Within rev-vdW-DF2, the reaction Ru(C2H5)Cp(CO)2* + O* → Ru(C2H5)Cp(CO)* + CO2* on Ru(10-15) (remark: this method puts whole depositions too far uphill) is found to have an energy of reaction with all species adsorbed separately of -0.78 eV.